We ran DFT-r2SCAN on CaGeLu2Rh2Si2 (space group Cmcm) and found that its volume per atom is 18.8 Å3/atom.

When Ba2FeO5Y (space group P21/c) is calculated with r2SCAN+U, the formation energy per atom is -2.95 eV per atom.